Computed values

* CoNi2Pt in I4/mmm: r2SCAN + SOC magnetic anisotropy constant K -5.21 MJ/m³, magnetocrystalline anisotropy energy -0.52 meV per magnetic atom
* tetragonal MgCrON in P4/mmm, No. 123: r2SCAN + SOC magnetic anisotropy constant K 0.11 MJ/m³, magnetocrystalline anisotropy energy 0.025 meV per magnetic atom
* CoPt5 in Cmmm: r2SCAN + SOC magnetic anisotropy constant K 0.75 MJ/m³, magnetocrystalline anisotropy energy 0.42 meV per magnetic atom, μ₀H_K 4.0 T, magnetic hardness parameter 2.07, upper limit of the energy product 44 kJ/m³
* Ca3V2O3S4 in P63: r2SCAN + SOC magnetic anisotropy constant K 0.11 MJ/m³, magnetocrystalline anisotropy energy 0.14 meV per magnetic atom
* V2Ru3In in P4/mmm: r2SCAN + SOC magnetic anisotropy constant K 0.14 MJ/m³, magnetocrystalline anisotropy energy 0.038 meV per magnetic atom
* V4CrMn5 in P4/mmm: r2SCAN + SOC magnetic anisotropy constant K 0.068 MJ/m³, magnetocrystalline anisotropy energy 0.0058 meV per magnetic atom
* tetragonal TiMn4Pd15 in P4/mmm, No. 123: r2SCAN + SOC magnetic anisotropy constant K 0.010 MJ/m³, magnetocrystalline anisotropy energy 0.0048 meV per magnetic atom
* Rb3Mn2Cl2F5 in I4/mmm: r2SCAN + SOC magnetic anisotropy constant K -0.028 MJ/m³, magnetocrystalline anisotropy energy -0.020 meV per magnetic atom
* hexagonal CaNi2Pt3 in P6/mmm, No. 191: r2SCAN + SOC magnetic anisotropy constant K -2.71 MJ/m³, magnetocrystalline anisotropy energy -0.83 meV per magnetic atom
* tetragonal MnPd6Au in P4/mmm, No. 123: r2SCAN + SOC magnetic anisotropy constant K -0.18 MJ/m³, magnetocrystalline anisotropy energy -0.14 meV per magnetic atom
* orthorhombic CrFe5Al6 in Cmmm, No. 65: r2SCAN + SOC magnetic anisotropy constant K 0.020 MJ/m³, magnetocrystalline anisotropy energy 0.0033 meV per magnetic atom
* tetragonal YZrFe4Si4 in P4/mmm, No. 123: r2SCAN + SOC magnetic anisotropy constant K -0.87 MJ/m³, magnetocrystalline anisotropy energy -0.20 meV per magnetic atom
* tetragonal CaFeCuC in P4/nmm, No. 129: r2SCAN + SOC magnetic anisotropy constant K -0.16 MJ/m³, magnetocrystalline anisotropy energy -0.060 meV per magnetic atom
* orthorhombic Sc6Co2Sn in Immm, No. 71: r2SCAN + SOC magnetic anisotropy constant K 0.0037 MJ/m³, magnetocrystalline anisotropy energy 0.0042 meV per magnetic atom
* rhombohedral Sc2CoZn3 in R-3m, No. 166: r2SCAN + SOC magnetic anisotropy constant K -0.099 MJ/m³, magnetocrystalline anisotropy energy -0.059 meV per magnetic atom
* PtV4S8 in P63/mmc: r2SCAN + SOC magnetic anisotropy constant K -0.25 MJ/m³, magnetocrystalline anisotropy energy -0.34 meV per magnetic atom